Simulation summary

Q: What does rev-vdW-DF2 give for the band of the C-C stretch of CH3 bonded to C (mixed with the N-C stretch of CH2 bonded to C and N; the lower in wavenumber of 2 such; one mode per cell) at the reacting site after the step (O)2Hf(NEtMe)2* + H2O → (O)2Hf(NEtMe)(OH)* + HNEtMe (earlier: Hf(NEtMe)4 binds at O-H and loses NEtMe as HNEtMe, then the grafted group loses NEtMe as HNEtMe to another O-H) on amorphous SiO<sub>2</sub> surface with 4.1 OH groups per nm² (1.5 nm² cell) (remark: one small patch, and a learned potential made the glass; the product may have lower forms)?
A: The avg. bond length (stretching bonds) is 1.529 Å.

Q: What does rev-vdW-DF2 give for the band of the Si-C stretch of CH3 bonded to Si (9 modes per cell) on fully CH<sub>3</sub>-passivated Si(111) (one group on each first-layer atom) (1.2 nm² cell)?
A: The avg. bond length (stretching bonds) is 1.917 Å.